Simulation summary

r²SCAN gives In diffusion along the Σ5(210)[001] STGB in fcc Cu (remark: this method missed its lab check; may depend on the cell's width) a Q along [001] (formation + migration) of 1.38 eV, a Q along [1-20] (formation + migration) of 1.38 eV, an activation energy difference relative to bulk diffusion, along the easiest direction of -0.31 eV and an activation energy of the triple product sδD_gb minus that of bulk diffusion (easiest direction) of -1.22 eV.